{"formula": "Au₂PbS₃", "sg": "Cc", "case": "+1% uniaxial strain along [010]", "xc": "PBE+D3", "electron effective mass [m_e]": 0.34}
{"formula": "ZrGe₂N₄", "sg": "R3m", "xc": "GLLB-SC", "electron effective mass [m_e]": 0.17}
{"formula": "Ti₂ZrSnO₈", "sg": "I4̄", "case": "+2.4% uniaxial strain along [001]", "xc": "PBEsol", "electron effective mass [m_e]": 1.18}
{"formula": "TiSiC₂", "sg": "P6₃mc", "xc": "PBE", "electron effective mass [m_e]": 0.69}